DFT results

- melt-quenched amorphous Ge0.3333O0.6667, N_i defect: HSE06 (remark: this method failed its lab check; a learned potential made the glass) standard deviation over sites of the transition level above valence band (+1/0) 0.26 eV, standard deviation over sites of the transition level above valence band (0/-1) 0.36 eV
- amorphous HfO2, C on O's site: HSE06 (remark: this method failed its lab check; a learned potential made the glass) standard deviation over sites of the transition level above valence band (+2/+1) 0.40 eV, standard deviation over sites of the transition level above valence band (+1/0) 0.41 eV, standard deviation over sites of the transition level above valence band (0/-1) 0.55 eV, standard deviation over sites of the transition level above valence band (-1/-2) 0.36 eV, standard deviation over sites of the transition level above valence band (+2/0) 0.29 eV, standard deviation over sites of the transition level above valence band (0/-2) 0.31 eV